First-principles data

In6CN2 (C2/m); r2SCAN; volume 17.3 Å³/atom
Al4IrRh3 (P4/mmm, #123), under 5 GPa; HSE12s; volume 12.7 Å³/atom